Computed values

| Formula | Symmetry | System | Theory | Remark | Surface energy [J/m²] | lab value |
|---|---|---|---|---|---|---|
| W2Ni | I4/mmm | (001)-oriented surface, film 8.3 angstroms in thickness | DFT (PBEsol) | - | 3.55 | - |
| ThCoGa4 | Cmcm | (110)-oriented surface, film 11.9 angstroms in thickness | MACE-MPA-0 (machine-learned potential) | - | 1.23 | - |
| ordered Si0.5Ge0.5C | P4/mmm | (110)-oriented surface, film 6.4 angstroms in thickness | MACE-MPA-0 (machine-learned potential) | - | 0.61 | - |
| ordered SrHf0.5Zr0.5O3 | P21/c | (001)-oriented surface, film 5.9 angstroms in thickness | MACE-MPA-0 (machine-learned potential) | - | 1.01 | - |
| GaAlNP | P3m1 | (11-20)-oriented surface, film 3.5 angstroms in thickness | DFT (PBE) | doubtful: it includes the strain energy of another functional's geometry | 0.35 | - |
| Li2AuGa | F-43m | (110) surface, 10.9 Å film | WC | doubtful: it includes the strain energy of another functional's geometry | 0.93 | - |
| MgIn3 | Pm-3m | (111)-oriented surface, film 10.7 angstroms in thickness | PBEsol+D3(BJ) | doubtful: it includes the strain energy of another functional's geometry | 0.72 | - |
| GaBNSb | P3m1 | (11-20)-oriented surface, film 3.4 angstroms in thickness | DFT (PBEsol) | - | 0.18 | - |
| ScNbC2 | R-3m | (11-20)-oriented surface, film 6.3 angstroms in thickness | DFT (PBEsol) | - | 3.11 | - |
| Mn3Ir | P63/mmc | (0001)-oriented surface, film 8.0 angstroms in thickness | DFT (PBEsol) | doubtful | 3.08 | - |
| ordered W0.5Mo0.5N | Imm2 | (100)-oriented surface, film 8.6 angstroms in thickness | DFT (PBE) | - | 1.77 | - |
| AuGaAl | F-43m | (110)-oriented surface, film 10.8 angstroms in thickness | PET-OMat-S (machine-learned potential) | - | 0.85 | - |
| ordered PbSe0.75Te0.25 | C2/m | (100)-oriented surface, film 7.1 angstroms in thickness | revPBE | doubtful: it includes the strain energy of another functional's geometry | 0.47 | - |
| Rh | Fm-3m | (001) surface, 3.8 Å film | DFT (PBE) | doubtful: it includes the strain energy of another functional's geometry | 2.39 | - |
| GeP3 | R-3m | (10-11)-oriented surface, film 10.3 angstroms in thickness | PET-MAD-S 1.6 (machine-learned potential) | - | 0.47 | - |
| HFeSe2 | Pnnm | (010)-oriented surface, film 8.9 angstroms in thickness | DFT (PBE) | - | 0.28 | - |
| GaNbO4 | Cmmm | (010)-oriented surface, film 13.4 angstroms in thickness | DFT (PBE) | doubtful: it includes the strain energy of another functional's geometry | 0.12 | - |
| Cu2ClBr | Pmc21 | (010) surface, 13.2 Å film | DFT-LDA | doubtful: it includes the strain energy of another functional's geometry | 0.03 | - |
| Zr2Ga | I4/mcm | (100) surface, 9.9 Å film | optB88-vdW | doubtful: it includes the strain energy of another functional's geometry | 2.22 | - |
| Fe4Co | I4/mmm | (001)-oriented surface, film 21.1 angstroms in thickness | DFT (PBEsol) | - | 3.07 | - |
| SnMgO2 | P4/nmm | (100)-oriented surface, film 9.3 angstroms in thickness | PBE+D3 | doubtful: it includes the strain energy of another functional's geometry | 0.99 | - |
| AgCoAl | I4mm | (100) surface, 7.2 Å film | PET-OMat-S (machine-learned potential) | - | 1.64 | - |
| Ta3CN2 | Imm2 | (010)-oriented surface, film 13.5 angstroms in thickness | DFT (PBE) | doubtful: it includes the strain energy of another functional's geometry | 3.51 | - |
| PbSeO3 | P21/m | (001) surface, 6.4 Å film | DFT (PBE) | - | 0.08 | - |
| IrGe | Pnma | (001) surface, 9.4 Å film | r²SCAN+rVV10 | doubtful: it includes the strain energy of another functional's geometry | 1.93 | - |
| TaRu | R-3m | (11-20)-oriented surface, film 8.7 angstroms in thickness | DFT (PBEsol) | - | 2.52 | - |
| ordered Zr0.5Ti0.5Si | Pmc21 | (010)-oriented surface, film 5.1 angstroms in thickness | DFT-LDA | - | 2.61 | - |
| Zr2TaC2N | I4/mmm | (001) surface, 20.5 Å film | LDA (VWN) | doubtful: it includes the strain energy of another functional's geometry | 1.96 | - |
| Co2Cu | P-3m1 | (10-10)-oriented surface, film 6.4 angstroms in thickness | MACE-MPA-0 (machine-learned potential) | - | 2.20 | - |
| ScCoSi | Pnma | (010)-oriented surface, film 3.9 angstroms in thickness | DFT-LDA | - | 2.24 | - |
| zinc-blende InP | F-43m | (110)-oriented surface, film 12.5 angstroms in thickness | DFT (PBEsol) | - | 0.70 | surface energy 0.86 J/m² (single crystal, (110) face, indentation bend fracture) |
| InGaP2 | P3m1 | (11-20) surface, 8.0 Å film | DFT (PBEsol) | - | 0.62 | - |